near-interface In_Al in an a-Al₂O₃/a-InGaZnO₄ stack, z = 0.2 Å into a-InGaZnO₄ (z = 0 at interface 1), bonding neighbors: 5 O by HSE06 (remark: one site in one model; a metastable level; this method missed its lab check) => vertical level above valence band of amorphous InGaZnO4 (charge +1 to 0) 2.48 eV, relaxation energy after the vertical transition (charge +1 to 0) 1.55 eV, mass-weighted displacement ΔQ between the charge states (+1/0) 4.6 amu^½ Å
V_O defect in the interface region of a-SiO₂ on a-InGaZnO₄, interface model 2, z = 0.5 Å into a-InGaZnO₄ (z = 0 at interface 1), bonding neighbors: 1 In, 1 Si, 1 Zn by HSE06 (remark: one site in one model; one charge is only metastable; the glass itself may hold the carrier; includes a wider rearrangement of the stack; not converged with the cell's size; a lower structure may be missing; this method missed its lab check; includes rebonding) => vertical level above valence band of amorphous InGaZnO4 (charge +1 to +2) 1.21 eV, relaxation energy after the vertical transition (charge +1 to +2) 1.87 eV, mass-weighted displacement ΔQ between the charge states (+2/+1) 8.1 amu^½ Å
O vacancy in the vicinity of the a-InGaZnO₄/a-HfO₂ interface, 1.4 Å from interface 1 in a-InGaZnO₄, coordinated by 1 Ga and 2 Zn by HSE06 (remark: one site in one model; one charge is only metastable; the glass itself may hold the carrier; includes a wider rearrangement of the stack; the carrier is trapped on other atoms nearby; not converged with the cell's size; a lower structure may be missing; this method missed its lab check; includes rebonding) => vertical level above valence band of amorphous InGaZnO4 (charge +1 to +2) 2.09 eV, relaxation energy after the vertical transition (charge +1 to +2) 1.14 eV, mass-weighted displacement ΔQ between the charge states (+2/+1) 25.2 amu^½ Å